[HISS] N_O near the a-HfO2/a-InGaZn4O7 interface, a-HfO2 side, 0.7 Å from interface 2, site with 3 Hf nearest neighbors (remark: one site in one model; a metastable level in HSE06; includes a wider rearrangement of the stack; not converged with the cell's size; its depth differs with its charge; the same calculation in HSE06 missed its lab check): E(+3/+2) − E_V, with E_V of amorphous InGaZn4O7 = 2.51 eV
[r2SCAN meta-GGA] interstitial In near the interface of amorphous Al2O3 on amorphous InGaZn4O7, 1.6 Å into the amorphous InGaZn4O7 from interface 2, bonded to 5 O at charge +3, bonded to 4 O + 1 Zn at charge +1 (remark: one site in one model; one charge is only metastable; the glass itself may hold the carrier; includes a wider rearrangement of the stack; the defect moves or rebonds away from this site; not converged with the cell's size; its depth differs with its charge; the same calculation in HSE06 missed its lab check): E(+3/+2) − E_V, with E_V of amorphous InGaZn4O7 = 1.93 eV, E(+3/+1) − E_V, with E_V of amorphous InGaZn4O7 = 1.65 eV